First-principles data

[r²SCAN] SrNi5Ge3 in Cmcm: average volume per atom = 15 Å³ per atom